First-principles data

Q: What does RPA@r²SCAN give for MoWIrCu in F222?
A: The energy of mixing ΔE_mix (reference states: W₂IrCu and Mo₂IrCu, both in space group I4/mmm) is -7.146 meV/atom.